{"compound": "L12 titanium trialuminide", "method": "MACE-MPA-0 (machine-learned potential)", "remark": "doubtful: the cell and its end members may not have kept one structure", "ΔE_mix vs. Fm3̄m Al and Fm3̄m Ti [meV/atom]": -401.5}